r2SCAN+rVV10 run on amorphous SiO2 surface with an OH density of 4.1 nm⁻², bis(cyclopentadienyl)dihydridomolybdenum adsorbed on a full inhibitor layer of acetic acid (bound by AcOH + OH* → C2H3O2* + H2O; 3.4 per nm²), 1.45 nm² cell (remark: one patch of a glass that a learned potential made; the slab has a lower form) finished: shortest H–O distance between the molecule and an inhibitor (H in the molecule, O in the inhibitor) = 2.52 angstrom, precursor Mo height relative to the top of the undisturbed layer (highest heavy atom) = 0.7 angstrom, net Bader charge on the adsorbed molecule = 0.02 e
transition-state theory on r2SCAN+rVV10 run on pristine W(110), reaction Hf(MeCp)2Me2 → C14H19Hf* + H* (by C-H scission; Hf(MeCp)2Me2 = dimethylbis(methylcyclopentadienyl)hafnium) at a full inhibitor layer of acetylacetone (enol) (bound by Hacac → C5H7O2* + ½ H2; 2.7 per nm²), 1.48 nm² cell, gas at 10 Pa (remark: not checked against measurements; with estimated vibrations) finished: Arrhenius activation energy of the reaction from the adsorbed state at 250 °C = 1.76 eV, log10 of the prefactor of the reaction from the adsorbed state in s⁻¹ at 250 °C = 11.3, log10[k(250 °C)/s⁻¹] for the adsorbed precursor state reacting = -5.6, log10 of the fraction of impinging molecules that react at 250 °C = -18.3
transition-state theory on optB88-vdW//r2SCAN+rVV10 run on fluorine-functionalized amorphous HfO2 at a coverage of 6.7 F/nm², reaction Ru(tmm)(CO)3 → Ru(tmm)(CO)2* + CO (Ru(tmm)(CO)3 = tricarbonyl(trimethylenemethane)ruthenium) at a full inhibitor layer of aniline (bound by aniline → aniline*; 3.3 per nm²), 1.19 nm² cell, gas at 10 Pa (remark: not checked against measurements; from a constrained structure, not a true saddle; one patch of a glass that a learned potential made; the slab has a lower form; with estimated vibrations) finished: lg(r_net / s⁻¹) per site, competing pathways excluded, T = 150 °C = -22.3, lg(r_net / s⁻¹) per site, competing pathways excluded, T = 250 °C = -18.3, lg(r_net / s⁻¹) per site, competing pathways excluded, T = 350 °C = -15.5
optB88-vdW//r2SCAN+rVV10 run on pristine Cu(100), inhibitor layer of butanethiol (bound by BuSH → C4H9S* + ½ H2), 1.01 nm² cell (remark: r2SCAN+rVV10 missed its lab check on layers' densities and losses) finished: θ_sat, until sites run out or further molecules gain over 1.3 eV less than the first = 5.9 molecules per nm²
optB88-vdW//r2SCAN+rVV10 run on pristine Ru(0001), reaction Ru(tmm)(CO)3 → Ru(tmm)(CO)2* + CO* (Ru(tmm)(CO)3 = tricarbonyl(trimethylenemethane)ruthenium) at a full inhibitor layer of butyl(dimethylamino)dimethylsilane (bound by SiMe2(nBu)(NMe2) → SiC8H20N* + ½ H2; 1.9 per nm²), 1.57 nm² cell (remark: not checked against measurements; the inhibitors move aside, over an unknown barrier; the top may be a constrained point on the way into the layer) finished: apparent activation energy relative to the separated reactants = -0.37 eV, E_TS(inhibited) − E_TS(uninhibited), each at its best site = 2.78 eV
transition-state theory on optB88-vdW//r2SCAN+rVV10 run on clean TiN(100) surface, reaction [C11H19O2]* + Mo(CO)6 → [C11H19O2]Mo(CO)5* + CO at a full inhibitor layer of 2,2,6,6-tetramethyl-3,5-heptanedione (enol) (bound by Hthd → C11H19O2* + ½ H2; 1.7 per nm²), 1.78 nm² cell, gas at 10 Pa (remark: not checked against measurements; from a constrained structure, not a true saddle; its electronic state is in doubt; with estimated vibrations) finished: lg(r_net / s⁻¹) per site, competing pathways excluded, T = 150 °C = -23.5, lg(r_net / s⁻¹) per site, competing pathways excluded, T = 250 °C = -19.4, lg(r_net / s⁻¹) per site, competing pathways excluded, T = 350 °C = -16.6